Calculated properties

Formula & Space group & Functional & Result \\
\hline
AlInPt4Y2 & P-3m1, trigonal & DFT-r2SCAN & reflectance trough wavelength 410 nm; reflectivity at the dip 38 % \\
BaCo2P2O8 & P2_1/c, monoclinic & r2SCAN+U & elastic stiffness constant C44 30.2 GPa; elastic stiffness constant C55 30.2 GPa; elastic stiffness constant C66 32.8 GPa; elastic stiffness constant C15 -10.5 GPa; elastic stiffness constant C25 -8.4 GPa; elastic stiffness constant C35 3.5 GPa \\
U2LiO6 & Pnn2, orthorhombic & r2SCAN+U & Vzz at the Li nucleus -0.082 ×10²¹ V/m²; asymmetry parameter η of the Li EFG tensor 0.15; magnitude of e²qQ/h at the Li site 0.080 MHz; highest pure quadrupole resonance frequency of lithium 0.040 MHz \\
K3Au3Sb2 & R-3m & r2SCAN+rVV10 & basal-plane hole effective mass 0.62 m₀; effective hole mass along the crystallographic c axis 0.42 m₀ \\